Calculated properties

r2SCAN gives AuZr15O32 (space group I-42m) a total magnetic moment per atom of 0.00 Bohr magnetons per atom.
r2SCAN predicts that Sr2La2O5 (space group R-3m, no. 166) has a total magnetic moment per atom of 0.00 Bohr magnetons per atom.
r²SCAN+rVV10 predicts that Sc3O4 (space group Cmmm) has a total magnetic moment per atom of 0.00 Bohr magnetons per atom.
r2SCAN predicts that Zr2MoPd (space group Fm-3m) has a total magnetic moment per atom of 0.00 Bohr magnetons per atom.
r2SCAN gives Sc2MgGe2 (space group P4/mbm, no. 127) a total magnetic moment per atom of 0.00 Bohr magnetons per atom.
r2SCAN gives Pt2Mo-type VNi2 (space group Immm) a total magnetic moment per atom of 0.00 Bohr magnetons per atom.
r2SCAN predicts that Mg2Rh3Sn (space group Cmmm, no. 65) has a total magnetic moment per atom of 0.00 Bohr magnetons per atom.
HSE06 gives ordered Ta0.5Nb0.5O2 (space group P2_1/c, no. 14) a total magnetic moment per atom of 0.00 Bohr magnetons per atom.
r2SCAN predicts that Ca12Be17O29 (space group F-43m, no. 216) has a total magnetic moment per atom of 0.00 Bohr magnetons per atom.
r2SCAN gives MgHf3 (space group Pm-3m, no. 221) a total magnetic moment per atom of 0.00 Bohr magnetons per atom.
r2SCAN predicts that Ga4GeSb2Se (space group I-42m, no. 121) has a total magnetic moment per atom of 0.00 Bohr magnetons per atom.
r²SCAN+rVV10 gives Zn2SnGeN4 (space group Pmn2_1, no. 31) a total magnetic moment per atom of 0.00 Bohr magnetons per atom.
HSEsol predicts that Ga7Al8PbSb16 (space group P1, no. 1) has a total magnetic moment per atom of 0.00 Bohr magnetons per atom.
r²SCAN+D4 gives WNCl3 (tungsten nitride trichloride) (space group P-1, no. 2) a total magnetic moment per atom of 0.00 Bohr magnetons per atom.
r2SCAN gives ordered Ta0.5Nb0.5Al3 (space group P4/mmm, no. 123) a total magnetic moment per atom of 0.00 Bohr magnetons per atom.
r2SCAN predicts that Y4Ag3Ga (space group R-3m, no. 166) has a total magnetic moment per atom of 0.00 Bohr magnetons per atom.